DFT results

Task: estimate the r2SCAN+rVV10 result for the reaction Si-H* + ZrCl4 → Si-Cl* + ZrHCl3 (ligand's swap with surface hydrogen) on Si(100)-(2×1) with a monolayer of hydrogen (one H on every dimerized Si) (simulation box cross-sectional area: 1.18 nm2) (remark: not checked against measurements).
Answer: adsorption energy before reaction (negative if bound) -0.47 eV, reaction energy (from the separated reactants to the separated products) 1.24 eV, reaction energy (from the separated reactants to the adsorbed products, before desorption) 0.47 eV and desorption energy of the gaseous product 0.76 eV